DFT results

At the PET-OMat-S (machine-learned potential) level, ScCaS2 (space group R-3m) shows a G_VRH of 47.07 GPa, an E_VRH of 116.8 GPa, a C11 of 132.7 GPa, a C12 of 37.60 GPa, a C13 of 53.15 GPa and a C33 of 124.1 GPa.

According to SevenNet-l3i5 (machine-learned potential), YTeO (space group Cmce) has a G_VRH of 27.17 GPa, an E_VRH of 73.58 GPa, a ν (Hill average) of 0.354, a polycrystalline longitudinal sound velocity of 4.450 km/s, a S-wave velocity of the polycrystalline material of 2.116 km/s and a Debye characteristic temperature from elastic data of 256.0 K.

According to SevenNet-l3i5 (machine-learned potential), Pb2ZrSrO7 (space group C2) has a G_VRH of 45.14 GPa, an E_VRH of 116.3 GPa, a ν (Hill average) of 0.289, a polycrystalline longitudinal sound velocity of 4.575 km/s, a S-wave velocity of the polycrystalline material of 2.494 km/s and a Debye characteristic temperature from elastic data of 338.3 K.

According to DFT-PBEsol, GaYLi2Te4 (space group I-4) has a G_VRH of 5.63 GPa, an E_VRH of 15.72 GPa, a C11 of 29.76 GPa, a C12 of 21.33 GPa and a C13 of 23.66 GPa.

According to DFT-PBEsol, Cu2MgIn2Se5 (space group Cm) has a G_VRH of 20.02 GPa, an E_VRH of 53.94 GPa, a ν (Hill average) of 0.347, a polycrystalline longitudinal sound velocity of 4.035 km/s, a S-wave velocity of the polycrystalline material of 1.951 km/s and a Debye characteristic temperature from elastic data of 224.8 K.

At the PET-OMat-S+D3(BJ) (machine-learned potential) level, Ga2TeS (space group C2/m) shows a G_VRH of 15.34 GPa, an E_VRH of 38.94 GPa, a largest normal-mode wavenumber at the simulation cell's Brillouin-zone center of 322.5 cm⁻¹ and a ν (Hill average) of 0.269.

At the PET-OMat-S (machine-learned potential) level, MgPdGa (space group P-6m2) shows a G_VRH of 40.77 GPa, an E_VRH of 106.0 GPa, a C11 of 183.7 GPa, a C12 of 94.76 GPa, a C13 of 40.85 GPa and a C33 of 115.5 GPa.

According to PET-OMAD-S (machine-learned potential), Mg2Rb2PAs (space group P4mm) has a G_VRH of 17.46 GPa, an E_VRH of 42.79 GPa, a C11 of 63.28 GPa, a C12 of 9.72 GPa, a C13 of 14.86 GPa and a C33 of 34.84 GPa.

According to PET-MAD-S 1.6 (machine-learned potential), HfYAs (space group P4/nmm) has a G_VRH of 52.01 GPa, an E_VRH of 129.2 GPa, a C11 of 128.1 GPa, a C12 of 79.44 GPa, a C13 of 43.11 GPa and a C33 of 163.8 GPa.

According to AM05, CuLaO2 (space group P63/mmc) has a G_VRH of 27.68 GPa, an E_VRH of 76.47 GPa, a C11 of 164.1 GPa, a C12 of 69.87 GPa and a C13 of 75.10 GPa.

At the GFN1-xTB (tight binding) level, SnPt7 (space group Fm-3m) shows a G_VRH of 13.28 GPa, an E_VRH of 39.00 GPa, a C11 of 235.1 GPa, a C12 of 190.8 GPa, a C44 of 9.30 GPa and a ν (Hill average) of 0.468.

According to PET-OMAD-S (machine-learned potential), millerite (NiS) has a G_VRH of 62.64 GPa, an E_VRH of 164.0 GPa, a C11 of 233.0 GPa, a C12 of 82.37 GPa, a C13 of 110.3 GPa and a C33 of 216.9 GPa.

At the DFT-PBEsol level, Fr2Rb4I5Br (space group C2/m) shows a G_VRH of 5.06 GPa, an E_VRH of 13.12 GPa, a largest normal-mode wavenumber at the simulation cell's Brillouin-zone center of 90.24 cm⁻¹, a mixing energy relative to FrRb2Br3 and FrRb2I3 in the P-3m1 structure of 3.880 meV/atom, a ν (Hill average) of 0.298 and a polycrystalline longitudinal sound velocity of 2.058 km/s.

According to DFT-PBEsol, BaMgPF (space group P4/nmm) has a G_VRH of 31.13 GPa, an E_VRH of 77.84 GPa, a C11 of 110.6 GPa, a C12 of 19.51 GPa and a C13 of 35.87 GPa.

According to PET-OMat-S (machine-learned potential), MnBa2O3 (space group Immm) has a G_VRH of 34.95 GPa, an E_VRH of 86.75 GPa, a ν (Hill average) of 0.241, a polycrystalline longitudinal sound velocity of 4.211 km/s, a S-wave velocity of the polycrystalline material of 2.460 km/s and a Debye characteristic temperature from elastic data of 309.4 K.

According to rVV10, RhAlCl6 (space group C2) has a G_VRH of 13.66 GPa, an E_VRH of 34.81 GPa and a ν (Hill average) of 0.275.